Simulation summary

formula, space group, case, functional, result
SrAu2SnS4, I222, -, PBEsol+D3(BJ), electron effective mass 0.41 m₀
CaFe2Ni3, P6/mmm, "neutral Fe monovacancy (V_Fe), calculated in a cell of 36 atoms", BEEF-vdW, density of states within about 0.4 eV of the Fermi energy 0.788 states/eV per atom; spin polarization near E_F -61.03 %; total spin moment m_s of the cell 39.28 μ_B; highest spin magnetic moment among all atomic sites 2.760 μ_B
A15 V3Au, Pm-3n, "As substitutional on Au (As_Au), site fraction 1/8", r²SCAN+SOC, energy of substitution -1.8 eV
TiMnAl2, P4/mmm, -, PBEsol, density of states within about 0.4 eV of the Fermi energy 0.747 states/eV per atom; spin polarization near E_F -19.75 %; highest spin magnetic moment among all atomic sites 2.293 μ_B